MACE-MPA-0 (machine-learned potential) gives Hf3Nb3C4 (space group P3m1) (at 4 GPa) a V/N of 14 Å³/atom. r2SCAN gives ordered PtNi3Ge0.5Si3.5 (space group Pm, #6) a V/N of 13 Å³/atom. rev-vdW-DF2 predicts that VFeN2Br2 (space group P-6m2, #187) has a V/N of 17 Å³/atom. rVV10 predicts that WMo3SeTe7 (space group P3m1) (-0.75% biaxial strain in the (0001) plane) has a V/N of 26 Å³/atom.